| crystal | space group | case | method | remark | result |
|---|---|---|---|---|---|
| ilmenite-type ZnSnO3 | - | (0001) facet, film 9.5 angstroms in thickness | PBE+D3 | - | EA 4.98 eV |
| Pt4Ge3Si3 | P-6m2, No. 187 | neutral Pt interstitial, relative to the pure elements, supercell of 30 atoms | PW91 | doubtful: it includes the strain energy of another functional's geometry | ΔE_f 1.49 eV |
| GeSiO4 | P21212, No. 18 | (010) facet, film 4.7 angstroms in thickness | GGA-PBEsol | doubtful: it includes the strain energy of another functional's geometry | surface formation energy 0.64 J/m² |
| MgSc2Ga2 | P4/mbm, No. 127 | (100) facet, film 14.5 angstroms in thickness | r²SCAN | - | mean density of states in a window of roughly ±0.2 eV centred on E_F 0.706 states/eV per atom |